DFT results

| formula | space group | method | result |
|---|---|---|---|
| TaHf5C6 | C2/m | r2SCAN | product of λ and the phonons' mean square energy in r2SCAN 838 meV²; logarithmic mean energy of the phonons that couple 35.3 meV |
| Bi3Pb | R-3m | r2SCAN+rVV10 | bulk modulus 50 GPa |
| MoNb2Zr3O | Fd-3m | PBEsol | magnetic moment 0.00 μB/atom |
| AlGaAu2O4 | P-3m1 | r2SCAN | volume 11.6 Å³/atom |